Computed values

Formula, Symmetry, System, Functional, Remark, Result
amorphous indium gallium zinc oxide with an atomic ratio of In:Ga:Zn = 1:4:1, -, "O atom (bonded to 3 Ga and 1 Zn; 2.94 Å from the defect) at an O vacancy holding one H (charge +1; as H on metal; the missing O was bonded to 2 Ga; nearest metals Ga at 1.8 Å, Ga at 2.4 Å, Zn at 2.7 Å, Ga at 2.9 Å and Zn at 3.0 Å)", r2SCAN, such values missed their lab check; a learned potential made the glass, electric quadrupole coupling constant C_Q of the O-17 nucleus -2.85 MHz; asymmetry η_Q of the quadrupole coupling tensor 0.85
Ge(111) with every atop Ge site capped by one H atom, -, "ordered monolayer of the alkene C10H20 (Ge-H* + R-CH=CH2 → Ge-CH2CH2R*, R = octyl), 3.61 molecules/nm², 1 per cell", rev-vdW-DF2, this kind of calculation missed its lab check; such changes were mostly too negative, WF shift vs. uncoated substrate (flat-band vacuum-level step) -0.71 eV
β-Si3N4(0001) surface with 6.0 NH2/nm² and 6.0 NH/nm², -, "reaction N-SiH2Cl* + H → N-SiH2* + HCl (ligand's removal by a hydrogen atom; following N-H* + SiH2Cl2 → N-SiH2Cl* + HCl; the grafted Si is bonded to one NH of the surface), cell cross-section 1.50 nm² parallel to the surface", RPBE//r2SCAN+rVV10, not checked against measurements, "binding energy before reaction (negative if bound) 0.11 eV; overall reaction energy, from separated reactants to separated products 0.06 eV; reaction energy from separated reactants to adsorbed products, before desorption 0.11 eV; E_des (product) -0.04 eV"
reaction Mo(CH2CHCH2)Cp(CO)2* + O* → MoCp(CO)2* + CH2CH(CH2)O* on Mo(321) precovered with 10.8 O per nm², -, 1.67 nm² of surface per periodic cell, RPBE//rev-vdW-DF2, "an adsorbed state may be short-lived; it may split as it lands; the barrier may be far too high, as the path may not begin at the reactant's lowest pose; the surface itself rearranges; the program warned about an electronic state; the layer rearranges into a higher form than its reference, and a lower one may exist; the path's real top is probably higher; only an estimate, as no saddle converged; further bonds break past the saddle", activation energy relative to the separately adsorbed reactants 5.39 eV
gaseous Ti(NEt2)4, -, name: tetrakis(diethylamido)titanium, ωB97M-V//ωB97X-D3(BJ), not checked against measurements, IE_v 7.18 eV; adiabatic IE 6.64 eV; AEA 0.70 eV; E(neutral) − E(anion) at the anion's equilibrium geometry 1.16 eV
Al-doped tetragonal (P42/nmc) ZrO2 with Al on 12.5% of cation sites and compensating vacancies on 3.12% of O sites, -, "polar-phase (001) in-plane lattice, ε_∥ = +2%, this phase in its lowest-energy epitaxial orientation, single quasirandom Zr28Al4O62 supercell", PBEsol, "the same calculation in r2SCAN+rVV10 missed its lab check; the tetragonal cell is distorted, and is tetragonal only on average", energy with respect to the monoclinic-phase film 42.3 meV per formula unit
cubic silicon, Fd-3m, "Si-site Nb at a full 60° dislocation, Burgers vector 1/2⟨110⟩, line along ⟨110⟩, glide plane (111), core structure: glide set, with a 5/7 ring and its core atoms paired along the line, one defect per 15.4 Å of line", r2SCAN, not checked against measurements, "+1/0 charge-state transition energy in the bulk crystal, away from the dislocation, referenced to the bulk valence band edge 0.21 eV; 0/-1 charge-state transition energy in the bulk crystal, away from the dislocation, referenced to the bulk valence band edge 0.39 eV"
non-crystalline Ga-Zn oxide of metal composition Ga:Zn = 1:2, -, "Zn atom (bonded to 4 O; 2.39 Å from the defect) (the higher in coupling of 2 such) at interstitial H (charge -1; as a hydroxyl; nearest metals Zn at 2.4 Å, Zn at 2.4 Å, Zn at 2.4 Å, Zn at 2.7 Å and Ga at 2.9 Å)", r2SCAN, "such values missed their lab check; a learned potential made the glass; it may ionize in a larger cell; metals trap two of the electrons, and in HSE06 such forms are almost never as stable as charge +1; includes a lasting rearrangement of the glass", zinc-67 quadrupolar coupling C_Q 37.6 MHz; asymmetry η_Q of the quadrupole coupling tensor 0.38
a single In adatom on Ir(100), -, -, PBEsol, the same calculation in r2SCAN+rVV10 missed its lab check on metal adatoms, "E_ads (vs. isolated atom, negative = bound) -4.480 eV"
the gas-phase abstraction W(CH3)6 + NH2 → W(CH2)(CH3)5 + NH3, -, -, transition-state theory with Eckart tunneling on r2SCAN-D4//ωB97X-D3(BJ), not checked against measurements, "log10 k at 100 °C (high-pressure limit, k in cm³ molecule⁻¹ s⁻¹) -12.9; log10 k at 200 °C (high-pressure limit, k in cm³ molecule⁻¹ s⁻¹) -12.9; log10 k at 300 °C (high-pressure limit, k in cm³ molecule⁻¹ s⁻¹) -12.9; log10 k at 400 °C (high-pressure limit, k in cm³ molecule⁻¹ s⁻¹) -12.9"
4H-silicon carbide, P63mc, "interstitial N atom paired with N incorporated on the C sublattice, lowest-energy structure taken separately for each charge", r2SCAN, the pair may not be bound; not checked against measurements, "minimum eigenvalue of the elastic dipole tensor P(q = +2), electron chemical potential at the VBM (positive for a defect that expands the host) 2.5 eV; middle principal elastic dipole moment at charge +2, Fermi level at VBM (sign convention: positive expands the crystal) 7.3 eV; elastic dipole tensor, max. principal value (q = +2, E_F at VBM, > 0 for expansion) 23.7 eV"
Si2N2O, Cmc21, "Co on Si's site, charge -1, spin 2, about C1 symmetry", PBEsol on HSE06 geometries, -, integrated spin density summed over all Co sites 2.79 electrons; integrated spin density summed over all N sites 0.82 electrons; integrated spin density summed over all O sites 0.26 electrons; integrated spin density summed over all Si sites 0.13 electrons